Computed values

Calculations on the reaction O-H* + Hf(NMe2)4 → O-Hf(NMe2)3* + HNMe2 (with further changes of bonds; Hf(NMe2)4 = tetrakis(dimethylamido)hafnium) on amorphous Si2N2O slab bearing NH2 (1.7 nm⁻²), OH (3.4 nm⁻²) and NH (3.4 nm⁻²) (supercell area 1.18 nm², p_gas = 10 Pa) with transition-state theory on HSE06-D3(BJ)//r²SCAN+rVV10 (remark: r2SCAN+rVV10 missed its lab check on sticking probabilities; its edge-sharing tetrahedra may be unusually reactive; one patch of a glass that a learned potential made; other bonds change too; the slab has a lower form; with estimated vibrations) yield a log10 of the reverse rate constant in s⁻¹ at 250 °C of 5.1.
With r²SCAN+rVV10, we obtain for the reaction HfCp2Me2 → Hf(C5H5)2Me* + Me* (HfCp2Me2 = bis(cyclopentadienyl)dimethylhafnium) on pristine TiN(100) (A = 1.16 nm² per cell) (remark: this method missed its lab check on barriers) an activation energy from the adsorbed state of 1.02 eV and a transition-state level, with the zero of energy at the separated reactants of 0.01 eV.
With HSE06 ΔSCF on r²SCAN+rVV10 geometries, we obtain for a C atom (in a molecule with no bond to the surface; bonded to 2 O and C) of intact adsorbed acetic acid on α-cristobalite SiO2(101) surface with 2.4 OSi(CH3)3 and 2.4 OH groups per nm² (surface coverage 0.61 nm⁻²) (remark: not checked against measurements; one of several forms of this termination; at best metastable, as a reacted form is lower; less sure, as electrons probably drifted into a level that the hole pulls down) a C 1s core-level shift (CLS) from the line of C with bonds to 2 O and to C in gas-phase AcOH of -1.01 eV.
Calculations on a silicon dangling bond back-bonded to three silicon atoms near the interface of Al2O3 with Si(001) (0.9 Å into the Si from interface 1, the upper (001) face of Si against Al2O3, total charge +1, reaction: Si-H + H on an anion → bare Si + H2) with DFT-r2SCAN (remark: one path at one site in one model; the end is hardly a minimum; only H's modes are counted; the same calculation in HSE06 missed its lab check) yield a zero-point energy correction to the forward activation energy, with hydrogen of -0.150 eV, a ΔZPE of the forward barrier for D of -0.106 eV, a ΔZPE‡_rev (H) of -0.009 eV, a zero-point energy correction to the reverse barrier for deuterium of -0.007 eV, a ZPE correction to the reaction energy (H) of -0.140 eV and a ZPE(final state) − ZPE(initial state), D isotope of -0.099 eV.
Calculations on the reaction H2* + Br* → HBr* + H* on Si-terminated TiSi(210) (axes b < c < a) with harmonic transition-state theory on rev-vdW-DF2 (remark: this method missed its lab check on barriers) yield a lg(k_f/s⁻¹) at 200 °C, site-normalised, unit coverages of -2.0, a lg(k_f/s⁻¹) at 300 °C, site-normalised, unit coverages of 0.7, a lg(k_f/s⁻¹) at 400 °C, site-normalised, unit coverages of 2.6 and a log10 of the site-normalized backward rate constant in s⁻¹ at unit coverages, 300 °C of 10.5.
With LAK on r²SCAN geometries, we obtain for an O atom (bonded to 1 Ga and 2 Zn; 3.49 Å from the defect) at an O vacancy (charge 0; the missing O was bonded to 1 Ga and 2 Zn; nearest metals Ga at 1.4 Å, Zn at 1.8 Å, Ga at 2.9 Å, Zn at 3.1 Å and Ga at 3.8 Å) in amorphous InGaZnO4 of low density (5.53 g/cm³) (remark: such values missed their lab check; a learned potential made the glass) a C_Q (e²qQ/h) of ¹⁷O of -5.06 MHz.
With r²SCAN+rVV10, we obtain for the etch step Cl2(g) → Cl (held as an anion, near the surface but with no covalent bond to it) + Cl (on 3 Mo) (Cl2 breaking its Cl-Cl bond) on monolayer MoS2, with one top S in 16 missing (simulation cell of 1.40 nm²) (remark: charges from the smooth valence density) a total QTAIM charge of the gas-derived atoms with the reaction products adsorbed of -1.02 e.
With DFT-r2SCAN, we obtain for an O atom (neighbours Ga at 1.87 Å (which has 5 O), In at 2.09 Å (6 O), In at 2.19 Å (5 O)) in amorphous oxide with a metal composition of In:Ga:Zn = 10:1:1 (pristine, quenched model 3) (remark: not checked against measurements; a learned potential made the glass) an initial-state O 1s core-level shift (CLS) from the mean O binding energy in the defect-free film of 0.00 eV.
Calculations on the reaction Ru(CH3C(O)CC(CH3)O)(acac)(CO)2* → Ru(acac)(CO)2* + CH3C(O)CC(CH3)O* on Ru/Si-terminated CsCl-type RuSi(110) (acac: acetylacetonate) with harmonic transition-state theory on optB88-vdW//rev-vdW-DF2 (remark: the same calculation in rev-vdW-DF2 missed its lab check on barriers) yield a log10 of the forward rate constant in s⁻¹ at 200 °C of 11.6, a log10 of the forward rate constant in s⁻¹ at 300 °C of 11.8, a log10 of the forward rate constant in s⁻¹ at 400 °C of 11.9 and a log10 of the site-normalized backward rate constant in s⁻¹ at unit coverages, 300 °C of 4.0.
With r²SCAN+rVV10, we obtain for wurtzite GaN with Zn on 4.17% of the cation sites and Ge on 4.17% of the cation sites (stress-free, one quasi-random Ga44Zn2Ge2N48 cell) (remark: not checked against measurements) an ε_⊥(0) relative to c at fixed strain of 9.66 and a static dielectric constant along c at fixed strain of 10.65.
With B2GP-PLYP-D3(BJ)//ωB97X-D3(BJ), we obtain for the ion-pair process e⁻ + GeCl3(NC4H8)(g) → GeCl3⁻(g) + NC4H8⁺(g, rearranged) + e⁻ (ligand: pyrrolidino) (remark: not checked against measurements) a thermodynamic threshold (T = 0 K) of 4.53 eV.
Calculations on Sr(C5Me5)2 adsorbed on hydroxylated α-Al2O3(0001), with 15.3 bridging OH per nm² (intact molecule, surface coverage 0.73 nm^-2) with rev-vdW-DF2//r²SCAN+rVV10 (remark: not checked against measurements) yield an adsorption energy, defined as E(adsorbate/surface) − E(surface) − E(free adsorbate) of -1.03 eV.
With HSE06-D3(BJ)//r²SCAN+rVV10, we obtain for the reaction H2(g) + Cl* → H* + HCl(g) (exchange with a surface group; the two bonds swap partners) at a surface Si atom on Cl-covered Si(110) (1.25 nm² cell) (remark: not checked against measurements; includes the strain of a crowded layer) an adsorption energy before reaction (negative if bound) of -0.05 eV, an E(separated products) − E(separated reactants) of 0.32 eV, an E_rxn with the gaseous product still adsorbed, relative to the separated reactants of 0.07 eV and an E_des (product) of 0.24 eV.
Calculations on Cl occupying the oxygen site in amorphous 4:1:1 In-Ga-Zn oxide (charge +1, as a chloride ion, with Cl bonded to In at 2.47 Å, In at 2.61 Å, In at 2.65 Å, In at 2.80 Å) with DFT-r2SCAN (remark: a learned potential made the glass) yield a highest local vibrational mode frequency of the defect (harmonic, frozen host) of 315 cm-1 and an AIM charge q(Cl) of that atom of -0.66 e.
With BEEF-vdW on rescaled rev-vdW-DF2 geometries, we obtain for C in place of one Rh atom 4.3 Å below the Rh(111) surface (C relaxes off the site) (remark: the same calculation in rev-vdW-DF2 missed its lab check on pure metals) a substitution energy E_subst with CH4 gas minus 2 H2 as the C source and solid Rh as the Rh sink of 3.62 eV.
With LAK + Boltzmann transport, we obtain for Si-terminated MnP-type NiSi(001) under a thin melt-quenched TiN layer (45 overlayer atoms per nm² in a surface cell of 103 Å², substrate cut with the next (Ni) layer 0.59 Å below its top layer, 2 samples averaged) (remark: the same calculation in r2SCAN missed its lab check on pure metals; a learned potential made the layer; the bare face reconstructs in this cell; so thin a layer can crystallize, which makes the result depend on the cell) a diffusivity of surface scattering, 1 - p (0 if perfectly specular) of 0.668, a (ρ_film − ρ_0)·t/2 for a thick film with two identical surfaces, averaged over current directions of 11.98 μΩ cm nm, a thickness-normalized surface resistivity contribution, Δρ·t per surface, thick film, [010] current direction of 16.40 μΩ cm nm and a thickness-normalized surface resistivity contribution, Δρ·t per surface, thick film, [100] current direction of 7.60 μΩ cm nm.
With DFT-r2SCAN, we obtain for the point defect P_Si in β-Si3N4 (charge state +1) a Bader partial charge q on one nitrogen atom lying 3.4 Å from the defect center of -2.31 e.
Calculations on Ga-doped Si3Ge (P-4m2, 1.5×10²¹ cm⁻³, 4.17% of Si sites substituted) (ordered alloy, periodic array of neutral dopants, site beside 2 Si and 2 Ge, at the undoped r2SCAN lattice, site symmetry mm2, no spin-orbit coupling) with TASK on r²SCAN geometries (remark: not checked against measurements; another form is close in energy, and other methods may prefer it) yield a depth of E_F below the valence-band edge for rigid undoped-host bands with the same hole count of 0.479 eV and a Fermi-level density of states N(E_F) for the same number of holes in rigid host bands of 5.3e+21 per eV per cm³.
Calculations on the reaction RuO(chd)* → Ru(chd)* + O* on Ru(10-11) (chd: 1,3-cyclohexadiene) with harmonic transition-state theory on RPBE//rev-vdW-DF2 yield a log10 of the forward rate constant in s⁻¹ at 200 °C of 11.8, a log10 of the forward rate constant in s⁻¹ at 300 °C of 12.1, a log10 of the forward rate constant in s⁻¹ at 400 °C of 12.3 and a log10 of the site-normalized backward rate constant in s⁻¹ at unit coverages, 300 °C of 9.3.
With PBE0-D3(BJ)//ωB97X-D3(BJ), we obtain for the gas-phase reaction Al(CH3CH(CH3)O)(CH3)2 + Si(OH)(NH2)3 → Al(CH3CH(CH3)O)(OSi(NH2)3)(CH3) + CH4 (second reactant: a molecular model of a silanol on nitride; surface modeled: silicon nitride) (remark: not checked against measurements) a H(TS) − H(separated reactants) at 298 K on the singlet (S = 0) surface of -41.2 kJ mol⁻¹.
Calculations on the gas-phase dissociative ionization e⁻ + PCl2(OtBu) → PCl2 + OtBu⁺ (rearranged) + 2 e⁻ with B2GP-PLYP-D3(BJ)//ωB97X-D3(BJ) (remark: not checked against measurements) yield a thermodynamic threshold (T = 0 K) of 9.53 eV.
With ωB97M-V/C-PCM//B3LYP-D4, we obtain for Ga–Sb bond cleavage in GaCl2(H2O)-SbH2 (a cluster model of GaSb) by H3PO4 in aqueous solution (3 additional explicit water molecules, 1 M etchant, direct pathway without adduct formation) (remark: this method missed its lab check; a lower path may exist; the metal has fewer neighbors than in many solids, so may react far more easily than its film; the metal may hold too few waters; ωB97M-V's barriers on metals are below measured ones) a largest free energy barrier at 25 °C measured from the reactants or any preceding on- or off-pathway minimum of 130.7 kJ mol⁻¹ and a log₁₀(k_TST/s⁻¹) per bond (25 °C, [etchant] = 1 M) of -10.1.
With ωB97X-D3(BJ), we obtain for gaseous MoMeCl3⁺ (doublet, cation of: trichloro(methyl)molybdenum) a ∠(Cl–Mo–Cl)_max of 117 degrees.
Calculations on HCO/Mo(110) with RPBE//rev-vdW-DF2 (remark: the same calculation in rev-vdW-DF2 missed its lab check) yield a formation energy referenced to gas-phase CH4, H2O and H2 of 0.96 eV.